First-principles data

When the neutral point defect C(i) in Bi3In4 (R-3, #148) (28-atom supercell) is calculated with DFT-LDA, the density of states within about 0.4 eV of the Fermi level is 0.468 states/eV per atom.

We ran r2SCAN meta-GGA on a (110)-oriented Co2Fe surface (C2/m, #12) (10.2 Å thick film) (remark: doubtful) and found that its spin polarisation near the Fermi level is -60.48 %.

We ran HSE06 hybrid DFT on the point defect Ag(W) in V2WO6 (P42/mnm, #136) (substitution level 1/4) and found that its density of states within about 0.4 eV of the Fermi level is 0.048 states/eV per atom, its spin polarisation near the Fermi level is 98.19 %, its net spin moment of the cell is 11 μB and its largest spin moment on one atom is 1.626 μB.

When W2Si (Fddd, #70) is calculated with N12 (remark: doubtful: it includes the strain energy of another functional's geometry), the formation energy is -0.24 eV/atom.

We ran r2SCAN meta-GGA on the point defect Zn(In) (site 2 of 2) in InBi3O6 (R-3, #148) (substitution level 1/4) and found that its net spin moment of the cell is 1 μB and its largest spin moment on one atom is 0.077 μB.

We ran r2SCAN meta-GGA on a (010)-oriented Ca6O5F surface (C2/m, #12) (15.2 Å thick film) and found that its surface energy is 1.17 J/m2.

We ran HSEsol on a (10-10)-oriented Al3Ga2CuY3 surface (P-62m, #189) (17.9 Å thick film) and found that its work function is 3.27 eV.

When Au8Pt (I4/mmm, #139) is calculated with r2SCAN meta-GGA, the volume is 17.3 Å³/atom.

We ran HSE06 hybrid DFT on HgMgI2 (R-3m, #166) and found that its calculated smallest direct gap is 3.870 eV.

We ran r2SCAN meta-GGA on the point defect Cu(Zn) in SnZnAu2Sr (I-4m2, #119) (substitution level 1/5) and found that its substitution energy is 0.45 eV.

When Ge11Si (C2, #5) is calculated with HSE06 hybrid DFT, the calculated widest gap near the Fermi level is 0.800 eV and the calculated gap between filled and empty levels is 0.800 eV.

When the neutral point defect Cu(i) in Sn2Pb4Se3Te3 (P1, #1) (24-atom supercell, elemental reference states) is calculated with r2SCAN meta-GGA, the formation energy is 1.26 eV.

When a (010)-oriented GaInPAs surface (Pmm2, #25) (10.2 Å thick film) is calculated with HISS, the calculated smallest direct gap is 1.790 eV.

We ran PET-OMat-S (machine-learned potential) on Ru substituting for Sn in L12 Ni3Sn (Pm-3m) (1 in 8) and found that its substitution energy is 1.68 eV.

We ran r²SCAN+rVV10 on a (10-10)-oriented Ni5Mo surface (P-62m, #189) (3.8 Å thick film) and found that its surface energy is 3.08 J/m2.

We ran HISS on a (010)-oriented AlInS2 surface (Ima2, #46) (18.0 Å thick film) and found that its calculated smallest direct gap is 2.155 eV.